{"formula": "N₂H₄ adsorbed at the bare TiN(111) surface terminated by Ti atoms", "case": "coverage 1.08 per nm², reacted: split into 2 × NH2 (on Ti), 1 N-N bond opened", "xc": "vdW-DF2", "remark": "the same calculation in r2SCAN+rVV10 missed its lab check; other products may be lower", "reactive adsorption energy relative to the gas-phase molecule (negative = exothermic) [eV]": -5.51}
{"formula": "amorphous In-Zn-O with In:Zn = 1:2", "case": "O atom (neighbours Zn at 1.93 Å (which has 4 O), Zn at 2.01 Å (5 O), Zn at 2.10 Å (4 O), In at 2.14 Å (5 O); 2.03 Å from the defect) at an O vacancy (charge +2; the missing O was bonded to 2 In and 2 Zn; nearest metals In at 2.4 Å, In at 2.4 Å, Zn at 2.5 Å, Zn at 2.5 Å and Zn at 2.8 Å)", "xc": "r2SCAN meta-GGA", "remark": "not checked against measurements; a learned potential made the glass; includes a lasting rearrangement of the glass; without the cell's charged background, about 0.2 eV higher per unit of positive charge; with the core hole its sign may differ", "initial-state O 1s core-level shift (CLS) from the mean O binding energy in the defect-free film [eV]": 0.61, "ΔE_B(O 1s, initial state) with respect to the same site in the defect-free cell [eV]": 0.69}
{"formula": "CH₃O* on Rh(100)", "xc": "rev-vdW-DF2", "remark": "this method missed its lab check", "ΔE_f (vs. CH₄(g), H₂O(g), H₂(g)) [eV]": 0.66}
{"formula": "MgO", "sg": "Fm-3m", "case": "Sc on Mg's site next to interstitial H, in its lowest form at each charge", "xc": "DD-r²SCAN", "remark": "not checked against measurements", "defect relaxation volume for q = 0 [Å³]": 11.3, "biaxial strain coefficient of the formation energy, (001) plane, tensile strain positive, charge state q = 0 [meV/%]": -178, "strain derivative of the defect formation energy for uniaxial stress along [110] (tensile strain positive), charge state 0, minimum over defect orientations [meV/%]": -84, "dE_f/dε for uniaxial stress ∥ [110] (ε > 0 in tension, q = 0, max. over orientations) [meV/%]": -83}
{"formula": "monoclinic ZrO₂", "sg": "P2₁/c", "case": "substitutional Cu impurity at the Zr site, net spin 2 μB at charge +1 and 1 μB at charge 0", "xc": "DD-r²SCAN + one-dimensional multiphonon theory with HSE06 coupling", "remark": "the same atoms are lower as another defect; the host also self-traps holes; from an extrapolated curve; near or past the s-wave limit, so it only shows fast capture; such values missed their lab check badly, and real capture can be far faster", "hole capture cross-section σ_p at room temperature via direct multiphonon emission, defect charge q = 0 before capture [cm²]": 3.5e-14}
{"formula": "IrO₂", "sg": "P4₂/mnm", "case": "He hopping between interstitial positions", "xc": "RPBE on rescaled r²SCAN geometries", "remark": "not checked against measurements", "classical migration barrier in the [001] direction (no zero-point correction) [eV]": 0.05, "activation energy for migration parallel to [001] including r2SCAN zero-point energy [eV]": 0.04}
{"formula": "β-SiC", "case": "substitutional Fe impurity at the Si site, 3C polytype, charge 0, spin 2, about C3v symmetry, nucleus: C with 3 Si at 1.88 to 1.90 Å and 1 Fe at 1.99 Å, 1.99 Å from the atom with the most spin", "xc": "r²SCAN on HSE06 geometries", "remark": "may be spin-contaminated; in a test radical the isotropic part was over 25% off the all-electron value", "isotropic ¹³C hyperfine coupling constant [MHz]": -7.20, "b(¹³C) (where A∥ = a + 2b) [MHz]": -3.05}
{"formula": "O_i point defect near the interface of a-HfO₂ on a-In₂O₃", "case": "2.4 Å into the amorphous HfO2 from interface 1, bonded to 1 Hf + 2 O at charge +2, bonded to 2 Hf + 2 In at charge -2", "xc": "HSE06 hybrid DFT", "remark": "one site in one model; the defect moves or rebonds away from this site; this method missed its lab check", "disproportionation energy U_eff for 2 D^q → D^(q+1) + D^(q−1), q = 0 [eV]": 1.28, "disproportionation energy U_eff for 2 D^q → D^(q+1) + D^(q−1), q = -1 [eV]": -1.05}
{"formula": "N,H-codoped polar orthorhombic HfO₂ (Pca2_1) with N on 1.56% and H on 1.56% of the anion sites", "case": "stress-free, Hf32O62NH cell, uniform polarization reversal through the tetragonal structure", "xc": "HSE06 on r²SCAN+rVV10 geometries", "calculated energy band gap (at the transition state) [eV]": 5.73}
{"formula": "entrance-channel complex of the gas-phase MoF₅ + SiH(CH₃)₃ → MoHF₄ + SiF(CH₃)₃ exchange reaction", "case": "doublet", "xc": "r²SCAN-D4//ωB97X-D3(BJ)", "remark": "not checked against measurements", "enthalpy minus the summed enthalpies of the isolated reactants, all at 298 K [kJ mol⁻¹]": -54.8}
{"formula": "reaction Ti(N(CH3)2)2Cl2* + SiCl3* → Ti(N(CH3)2)2Cl* + SiCl4* on Si-terminated C49-TiSi2(021) (axes a < c < b)", "xc": "RPBE//rev-vdW-DF2", "remark": "further bonds break past the saddle", "activation energy E_a (reference: reactants adsorbed separately) [eV]": 1.21}
{"formula": "alpha-cristobalite SiO₂ (101) surface carrying 4.9 × 10¹⁴ single silanols/cm²", "case": "band of the bend of OH bonded to Si (one mode per cell) at the reacting site before the step O-HfCl(OH)2* + H2O → O-Hf(OH)3* + HCl (earlier: HfCl4 binds at O-H and loses Cl as HCl, then H2O replaces the grafted group's Cl with OH, releasing HCl (twice)), 1.6 nm² cell", "xc": "rev-vdW-DF2", "remark": "not checked against measurements", "per-cell infrared absorption intensity for light polarized normal to the surface [km/mol]": 34}
{"formula": "amorphous Ga-Zn oxide (Ga:Zn = 5:1)", "case": "O atom (neighbours Ga at 1.80 Å (which has 4 O), Ga at 1.83 Å (4 O); 2.47 Å from the defect) at interstitial H (charge -1; as H on metal; nearest metals Ga at 1.6 Å, Ga at 1.6 Å, Ga at 2.9 Å, Ga at 3.0 Å and Ga at 3.3 Å)", "xc": "HSE06 ΔSCF on r²SCAN geometries", "remark": "not checked against measurements; a learned potential made the glass; usually not the lowest form at this charge; without the cell's charged background, about 0.2 eV higher per unit of positive charge", "ΔE_B(O 1s) with respect to the pristine-film O average [eV]": -1.45}
{"formula": "wurtzite AlN", "sg": "P63mc", "case": "Ca on Al's site next to interstitial H, charge -1, spin 1/2, about Cs symmetry, nucleus: N with 4 Al at 1.90 to 1.94 Å, 2.29 Å from the atom with the most spin", "xc": "HSE06 hybrid DFT", "remark": "this charge is never the stable one", "¹⁴N Fermi contact hyperfine constant [MHz]": 10.4, "¹⁴N dipolar HFCC A_dip (A∥ = A_iso + 2A_dip) [MHz]": 3.28, "C_Q(¹⁴N) [MHz]": 0.13, "nuclear quadrupole coupling asymmetry η": 0.63, "spin density integrated over the atom's Voronoi cell [electrons]": 0.059, "PAW-sphere s spin population of the atom [electrons]": 0.004}
{"formula": "C", "sg": "Fd-3m", "case": "S on C's site next to a vacancy of C, in its lowest form at each charge", "xc": "DD-r²SCAN", "algebraically smallest eigenvalue of P_ij, the elastic dipole tensor, in the 0 charge state (positive if the crystal expands) [eV]": -29.9, "intermediate principal elastic dipole component, charge 0 (sign convention: positive = expansive) [eV]": 19.6, "maximum eigenvalue of the elastic dipole tensor P_ij for q = 0 (positive = expansive) [eV]": 19.6}
{"formula": "CH₃CH₂CH₂CH₃ adsorbed on Al/Cu-terminated θ-CuAl₂(101)", "xc": "optB88-vdW//rev-vdW-DF2", "remark": "the same calculation in rev-vdW-DF2 missed its lab check", "ΔE_ads (negative for stable adsorption) [eV]": -0.43, "E_f (vs. CH₄(g), H₂(g)) [eV]": 1.53}